Computed values

crystal & symmetry & case & theory & result \\
\hline
SrMoO4 & C2/c & Au substituting for Mo, 1 in 4 & LDA & net spin moment of the cell 3 μB; largest spin moment on one atom 0.507 μB \\
CaAg3Ga3 & P21/m & - & SevenNet-l3i5 (machine-learned potential) & volume 19 Å³ per atom \\